DFT results

We ran DFT (r2SCAN) on Sc3SeTe2 (Immm) and found that its lowest zone-center optical phonon frequency (negative if imaginary) is 54.65 cm⁻¹.

We ran PET-OMat-S (machine-learned potential) on trigonal ordered MgSe0.125Te0.875 (P3m1) and found that its lowest zone-center optical phonon frequency (negative if imaginary) is 18.31 cm⁻¹.

When tetragonal CaNiAgSi2 (calcium nickel silver silicide) (I-4m2) (same cell size and shape as CaNiCuSi2) is calculated with HSE12s, the lowest zone-center optical phonon frequency (negative if imaginary) is 123.1 cm⁻¹.

We ran PET-OMat-S (machine-learned potential) on cubic HfPdAgAl intermetallic (F-43m) and found that its lowest zone-center optical phonon frequency (negative if imaginary) is 93.36 cm⁻¹.

When orthorhombic Cd4MnSe2Te3 (Imm2) is calculated with DFT (PBEsol) (remark: not the ground state), the lowest zone-center optical phonon frequency (negative if imaginary) is 28.27 cm⁻¹.

We ran DFT (PBEsol) on Sc3GaO (Pm-3m) (on the lattice of Sc3FeO) and found that its lowest zone-center optical phonon frequency (negative if imaginary) is 153.8 cm⁻¹.

When trigonal BaHfSb2O8 (P-3m1) is calculated with DFT (r2SCAN), the lowest zone-center optical phonon frequency (negative if imaginary) is -60.62 cm⁻¹, the average electronic part of the relative permittivity is 3.296, the mean long-wavelength refractive index is 1.815 and the Δn (ne − no) is -0.027.

When orthorhombic SnGe4Pb (Imm2) (under an applied pressure of 3 GPa) is calculated with SevenNet-l3i5 (machine-learned potential), the lowest zone-center optical phonon frequency (negative if imaginary) is 30.71 cm⁻¹.